[HSE06] ordered In0.5Al0.5P (space group P-4m2, no. 115), Ru_Al defect, with the pure elements as reservoirs (remark: a hybrid suits this metal reservoir poorly; not checked against measurements): E_form (E_F at midgap) = 2.30 eV, favoured charge state with the Fermi energy at the middle of the band gap = 0.00 e, charge-state +1 formation energy (E_F at the VB maximum) = 1.54 eV, charge-state 0 formation energy (E_F at the VB maximum) = 2.30 eV, charge-state -1 formation energy (E_F at the VB maximum) = 3.64 eV, charge-state -2 formation energy (E_F at the VB maximum) = 5.75 eV
[HSE06] ordered AlSb0.75As0.25 (space group P-43m, no. 215), Mg_Al defect, an ordered alloy, with the pure elements as reservoirs (remark: not checked against measurements): E_form (E_F at midgap) = 0.19 eV, favoured charge state with the Fermi energy at the middle of the band gap = -1 e, charge-state 0 formation energy (E_F at the VB maximum) = 0.67 eV, charge-state -1 formation energy (E_F at the VB maximum) = 0.90 eV
[rev-vdW-DF2 with HSE06 band edges] luzonite Ga0.75Al0.25As, N_As defect, an ordered alloy, with the pure elements as reservoirs (remark: not checked against measurements): E_form (E_F at midgap) = 0.51 eV, favoured charge state with the Fermi energy at the middle of the band gap = 0.00 e
[rev-vdW-DF2 with HSE06 band edges] ordered Mg0.125Zn0.875Se (space group F-43m, no. 216), Y_Mg defect, an ordered alloy, with the pure elements as reservoirs (remark: not checked against measurements): E_form (E_F at midgap) = -0.51 eV, favoured charge state with the Fermi energy at the middle of the band gap = 1 e
[HSE06] ordered Mg0.25Zn0.75Se (space group P-43m, no. 215), Rh_Mg defect, an ordered alloy, with the pure elements as reservoirs (remark: a hybrid suits this metal reservoir poorly; not checked against measurements): E_form (E_F at midgap) = 2.96 eV, favoured charge state with the Fermi energy at the middle of the band gap = 0.00 e, charge-state +2 formation energy (E_F at the VB maximum) = 2.44 eV, charge-state +1 formation energy (E_F at the VB maximum) = 2.51 eV, charge-state 0 formation energy (E_F at the VB maximum) = 2.96 eV, charge-state -1 formation energy (E_F at the VB maximum) = 5.03 eV
[r2SCAN with HSE06 band edges] Zn4SeS3 (space group P-43m), As on Zn's site, an ordered alloy, with the pure elements as reservoirs (remark: not checked against measurements): E_form (E_F at midgap) = 3.35 eV, favoured charge state with the Fermi energy at the middle of the band gap = 1 e
[r2SCAN+rVV10 with HSE06 band edges] BiSbTe3 (space group P2/m, no. 10), B_i defect, an ordered alloy, with the pure elements as reservoirs (remark: an unsure finite-size correction; a lower state may be missing; not checked against measurements): E_form (E_F at midgap) = 2.17 eV, favoured charge state with the Fermi energy at the middle of the band gap = 1 e
[HSE06] ordered Ga0.875Al0.125As (space group F-43m, no. 216), N_i defect, an ordered alloy, with the pure elements as reservoirs (remark: a lower state may be missing; not checked against measurements): E_form (E_F at midgap) = 2.27 eV, favoured charge state with the Fermi energy at the middle of the band gap = 0.00 e, charge-state 0 formation energy (E_F at the VB maximum) = 2.27 eV, charge-state -1 formation energy (E_F at the VB maximum) = 3.34 eV
[rev-vdW-DF2 with HSE06 band edges] ZnTe (space group F-43m, no. 216), Pd_i defect, with the pure elements as reservoirs (remark: a lower state may be missing; not checked against measurements): E_form (E_F at midgap) = 0.89 eV, favoured charge state with the Fermi energy at the middle of the band gap = 0.00 e
[r2SCAN with HSE06 band edges] Dy2O3 (space group Ia-3), Mg on Dy's site, on the 8a site with 6 O neighbours at a mean 2.28 Å, with the pure elements as reservoirs (remark: the guest's 4f shell is frozen; not checked against measurements): E_form (E_F at midgap) = 3.85 eV
[rev-vdW-DF2 with HSE06 band edges] rhombohedral BaTiO3, W_Ti defect, with the pure elements as reservoirs (remark: not checked against measurements): E_form (E_F at midgap) = 1.22 eV, favoured charge state with the Fermi energy at the middle of the band gap = 2 e
[rev-vdW-DF2 with HSE06 band edges] clausthalite (PbSe), Si_Se defect, with the pure elements as reservoirs (remark: not checked against measurements): E_form (E_F at midgap) = 2.84 eV, favoured charge state with the Fermi energy at the middle of the band gap = -2 e
[HSE06] ordered Mg0.5Zn0.5Se (space group P-4m2, no. 115), Si_Zn defect, an ordered alloy, with the pure elements as reservoirs (remark: not checked against measurements): E_form (E_F at midgap) = 2.09 eV, favoured charge state with the Fermi energy at the middle of the band gap = 2 e, charge-state +2 formation energy (E_F at the VB maximum) = -0.85 eV, charge-state 0 formation energy (E_F at the VB maximum) = 3.04 eV
[rev-vdW-DF2 with HSE06 band edges] InSb-I, Mn_i defect, with the pure elements as reservoirs (remark: an unsure finite-size correction; a lower state may be missing; not checked against measurements): E_form (E_F at midgap) = 1.18 eV, favoured charge state with the Fermi energy at the middle of the band gap = 2 e
[rev-vdW-DF2 with HSE06 band edges] ordered Ga0.75Al0.25P (space group P-43m, no. 215), Sb_P defect, an ordered alloy, with the pure elements as reservoirs (remark: not checked against measurements): E_form (E_F at midgap) = 1.27 eV, favoured charge state with the Fermi energy at the middle of the band gap = 0.00 e
[rev-vdW-DF2 with HSE06 band edges] ordered In0.25Al0.75As (space group P-43m, no. 215), Ta_Al defect, an ordered alloy, with the pure elements as reservoirs (remark: not checked against measurements): E_form (E_F at midgap) = 2.96 eV, favoured charge state with the Fermi energy at the middle of the band gap = 1 e
[rev-vdW-DF2 with HSE06 band edges] ordered Ga0.125Al0.875N (space group Cm, no. 8), Ag_Al defect, an ordered alloy, on the 2a site with 4 N neighbours at a mean 1.90 Å, with the pure elements as reservoirs (remark: not converged with the cell's size; not checked against measurements): E_form (E_F at midgap) = 7.26 eV, favoured charge state with the Fermi energy at the middle of the band gap = -1 e
[rev-vdW-DF2 with HSE06 band edges] zinc-blende AlP, Er_Al defect, with the pure elements as reservoirs (remark: the guest's 4f shell is frozen; not checked against measurements): E_form (E_F at midgap) = 0.32 eV, favoured charge state with the Fermi energy at the middle of the band gap = 0.00 e
[rev-vdW-DF2 with HSE06 band edges] ferroelectric LiNbO3 (space group R3c), Br on O's site, with the pure elements as reservoirs (remark: not checked against measurements): E_form (E_F at midgap) = 3.52 eV, favoured charge state with the Fermi energy at the middle of the band gap = 1 e
[rev-vdW-DF2 with HSE06 band edges] antimonselite (Sb2Se3), Ba_Sb defect, on the 4c site with 6 Se neighbours at a mean 2.95 Å, with the pure elements as reservoirs (remark: not checked against measurements): E_form (E_F at midgap) = -3.42 eV, favoured charge state with the Fermi energy at the middle of the band gap = -1 e
[r2SCAN with HSE06 band edges] ordered Mg0.5Zn0.5O (space group Pmc21, no. 26), Ru_Mg defect, an ordered alloy, with the pure elements as reservoirs (remark: not checked against measurements): E_form (E_F at midgap) = 5.87 eV, favoured charge state with the Fermi energy at the middle of the band gap = 1 e
[HSE06] GaAlSb2 (space group P-4m2), Pd on Ga's site, an ordered alloy, with the pure elements as reservoirs (remark: a lower state may be missing; a hybrid suits this metal reservoir poorly; not checked against measurements): E_form (E_F at midgap) = 1.29 eV, favoured charge state with the Fermi energy at the middle of the band gap = -1 e, charge-state 0 formation energy (E_F at the VB maximum) = 1.40 eV, charge-state -1 formation energy (E_F at the VB maximum) = 1.83 eV
[r2SCAN with HSE06 band edges] ferroelectric LiTaO3 (space group R3c), Pt on Li's site, with the pure elements as reservoirs (remark: not checked against measurements): E_form (E_F at midgap) = 4.75 eV, favoured charge state with the Fermi energy at the middle of the band gap = 3 e
[rev-vdW-DF2 with HSE06 band edges] zinc-blende ZnSe (space group F-43m), interstitial Ar, with the pure elements as reservoirs (remark: a lower state may be missing; not checked against measurements): E_form (E_F at midgap) = 3.69 eV, favoured charge state with the Fermi energy at the middle of the band gap = 0.00 e